DFT results

SiN:H glass (77 at.% Si, 11 at.% N and 12 at.% H, mass density 2.251 g cm⁻³) by r2SCAN with HSE06's shift (remark: a learned potential made the glass; this method failed a lab check: refractive index) => index of refraction at 633 nm 3.358
Ta16.5Si14.1O69.4 glass by r2SCAN with HSE06's shift (remark: a learned potential made the glass) => calculated optical band gap (Tauc) 5.12 eV, index of refraction at 633 nm 1.777
Ti14.3Zr9.7Hf9.3O66.7 glass by r2SCAN+rVV10 (remark: a learned potential made the glass) => mass density 5.987 g cm⁻³, Young's modulus 133 GPa, mean cation coordination number 6.19, mean nearest-neighbour bond distance 2.054 Å, formation energy E_f -3.52 eV atom⁻¹
amorphous Ge34As14S29Se23 by r²SCAN (remark: a learned potential made the glass) => static relative permittivity ε_r 11.9
Si21.6Ba15.7Mg2O60.8 glass by r²SCAN (remark: a learned potential made the glass) => static relative permittivity ε_r 10.1
Hf22.6Mg5.1Al4.7La4O63.5 glass by r²SCAN (remark: a learned potential made the glass) => static relative permittivity ε_r 19.1
Sn24.9Ga5.3In4.9O65 glass by r2SCAN+rVV10 (remark: a learned potential made the glass) => mass density 6.472 g cm⁻³, Young's modulus 128 GPa, mean cation coordination number 5.68, mean nearest-neighbour bond distance 2.062 Å, formation energy E_f -1.78 eV atom⁻¹
melt-quenched amorphous SnO₂-Ga₂O₃-SiO₂-Al₂O₃ (molar ratio 63.6:11:20.8:4.6) by r2SCAN with HSE06's shift (remark: a learned potential made the glass) => calculated optical band gap (Tauc) 2.92 eV, index of refraction at 633 nm 1.884
Zr25.2La7.3Ti2.1O65.5 glass by r2SCAN with HSE06's shift (remark: a learned potential made the glass) => calculated optical band gap (Tauc) 4.83 eV, index of refraction at 633 nm 2.149
amorphous Co90P10 by r²SCAN (remark: a learned potential made the glass) => mass density 8.519 g cm⁻³, average number of nearest neighbors per atom 12.4, mean nearest-neighbour bond distance 2.491 Å, formation energy E_f 0.00898 eV atom⁻¹
germanium-arsenic-antimony-tellurium glass (22 at.% Ge, 24 at.% As, 22 at.% Sb and 32 at.% Te) by r2SCAN+rVV10 (remark: a learned potential made the glass) => mass density 5.576 g cm⁻³, Young's modulus 29.1 GPa, average number of nearest neighbors per atom 2.95, mean nearest-neighbour bond distance 2.675 Å, formation energy E_f 0.0751 eV atom⁻¹
iron-tantalum-boron glass (67 at.% Fe, 19 at.% Ta and 14 at.% B) by r²SCAN (remark: a learned potential made the glass) => mass density 10.08 g cm⁻³, average number of nearest neighbors per atom 12.4, mean nearest-neighbour bond distance 2.587 Å, formation energy E_f 0.0538 eV atom⁻¹